Computed values

When AlGaO7Zn4 (space group No. 194) (+1.5% biaxial strain in the (0001) plane) is calculated with PBEsol, the cell volume per atom is 11.2 Å^3/atom.